formula & symmetry & system & method & remark & result \\
\hline
monoclinic HfO2 & P21/c & C on O's site next to La on Hf's site, on the O site with 4 Hf neighbours at a mean 2.20 Å, net spin 1 μB at charge 0 and 0 μB at charge -1 & hybrid DFT (HSE06) & such values missed their lab check & emission linewidth at 0 K for electron capture by the 0 charge state 0.51 eV \\
tetragonal SrTiO3 & I4/mcm & Ir on Ti's site, net spin 2 μB at charge +1 and 1 μB at charge 0 & hybrid DFT (HSE06) & depends on the cell's size; may include a distortion of the host itself; such values missed their lab check & emission bandwidth at 0 K for hole capture by a center of charge 0 0.52 eV \\